When a C atom (bonded to H, 2 C and Mg; one of 7 alike) of intact adsorbed MgCp2 on α-cristobalite SiO2(101) with 4.9 single silanols per nm² (coverage 0.61 per nm²) is calculated with HSE06 ΔSCF on r²SCAN+rVV10 geometries (remark: its lab check passed, but had no case like this; partly dissociated, with a bond stretched by over 18%), the C 1s BE (vs. E_vac of the adsorbate-free surface, one-point calibration to experiment) is 289.52 eV.